At the r²SCAN level, interstitial O at the Σ3 (112)[1-10] symmetric tilt grain boundary in L12 Al3Sc (solute coverage of 0.61 nm⁻²) shows a minimum O–Al separation of 1.82 Å, a minimum O–Sc separation of 2.08 Å and a solute-induced expansion normal to the boundary (relative to the clean boundary) of 0.06 Å.